DFT results

* NaBiSeTe (P3m1, No. 156): HSE06 hybrid DFT calculated Eg (direct) 1.197 eV
* ZrSiC2 (P6_3mc, No. 186): r2SCAN meta-GGA E_f -0.1 eV atom⁻¹
* CdSe (cadmium(II) selenide), freestanding sheet: DFT (PBEsol) EA 4.7 eV
* ordered Hf0.25Ti0.75O2 (P2/m, No. 10), -1.5% biaxial strain in the (001) plane, other dimensions held: GFN1-xTB (tight binding) harmonic mean of the directional hole effective masses 0.795 mₑ, strain energy per atom 4.804 meV/atom, ⟨σ∥⟩ (tension positive) -5.405 GPa
* molybdenum tungsten sulfide MoW2S9 (Cmmm, No. 65), at 1 GPa: DFT (PBEsol) largest W–ligand distance in the first coordination shell 2.327 angstrom, ΔV/V -1.304 %
* LaTaO4 (lanthanum orthotantalate) (P-4m2, No. 115): r2SCAN meta-GGA wavenumber of the lowest-lying optical phonon at the Brillouin zone centre (negative if imaginary) -218.6 cm⁻¹
* Mo3Fe3Sn2 intermetallic (Amm2, No. 38), +2.4% uniaxial strain along [001]: DFT (PBE) density of states within about 0.2 eV of the Fermi energy 0.609 states/eV per atom, spin polarization P close to the Fermi level 5.79 %, maximum atom-resolved spin moment 2.476 Bohr magnetons
* Al4Sb3Bi (P-4m2, No. 115): PBE+D4 (remark: without LO-TO splitting) highest phonon wavenumber at q = 0 (without LO–TO splitting) 335 cm⁻¹
* niobium manganese silicide Nb2MnSi6 (C222, No. 21), +2% biaxial strain in the (001) plane: DFT-LDA density of states within about 0.2 eV of the Fermi energy 0.342 states/eV per atom, spin polarization P close to the Fermi level -21.50 %, maximum atom-resolved spin moment 0.809 Bohr magnetons
* rhombohedral perovskite caesium germanium chloride, +1.5% biaxial strain in the (0001) plane: HSE06@PBE calculated band-gap energy 2.9 eV
* lutetium gallium aluminum oxide LuGa2AlO6 (Cm, No. 8): rSCAN (remark: doubtful: the pseudopotential, basis or grid may have caused an error) calculated band-gap energy 3.2 eV
* ordered ZrS1.25Se0.75, freestanding sheet, +3.2% biaxial strain in its plane: DFT (PBEsol) ionization potential 6.2 eV